formula, system, method, remark, isotropic ²⁹Si hyperfine coupling a [MHz], axial ²⁹Si hyperfine coupling b (A∥ = a + 2b) [MHz]
elemental silicon, "Ge-S pair (GeSi–SSi), charge +1, spin 1/2, about C3v symmetry, nucleus: Si with 4 Si at 2.35 to 2.36 Å, 3.65 Å from the atom with the most spin, mean of 3 alike", PBEsol on HSE06 geometries, the isotropic part lacks core polarization, -17.3, -1.24